[RPBE//r²SCAN+rVV10] a-Si3N4 with 4.3 NH2/nm² and 4.3 NH/nm², etch step (*N)2(*NH)Si(NH2) + HF(g) + NH3(g) → (*N)(*NH)SiF(NH2) + *NH + NH3(g) (HF breaking the Si-N back bond (to *N), with NH3 as the proton's relay), initial d(Si-N) = 1.71, 1.71, 1.81, 1.85 Å at the reacting Si, 1.81 Å bond broken, cell area 1.16 nm² (remark: not checked against measurements; a proton is already shared or passed in the adsorbed state; one patch of a glass that a learned potential made; one site of one small amorphous model; the surface is metastable, as it has a lower form): co-adsorption energy of both molecules before reaction (negative if bound) = -0.92 eV
[rev-vdW-DF2//r²SCAN+rVV10] fluorinated anatase TiO2(101) carrying 5.2 on-top (terminal) and 5.2 bridging F per square nanometre, etch step *TiF + *O + HF(g) + H2O(g) → *TiF-F + *O-H + H2O(g), where F is shared with Ti (HF splitting its H-F bond over TiF and O, with H2O as the proton's relay), at a site with one Ti that starts bonded to O at 1.86, O at 1.93, O at 1.93, O at 1.96, O at 2.00 and F at 1.98 Å, 1.16 nm² cell (remark: not checked against measurements): co-adsorption energy of both molecules before reaction (negative if bound) = -0.64 eV, reaction energy (from the separated reactants to the separated products) = 0.60 eV